DFT results

| compound | space group | case | functional | remark | theoretical direct gap Eg,dir [eV] |
|---|---|---|---|---|---|
| KGaH2(001) surface | No. 63 | 18.0 Å film | r2SCAN-L | doubtful: the gap is so narrow that the bands may be crossed or inverted | 0.254 |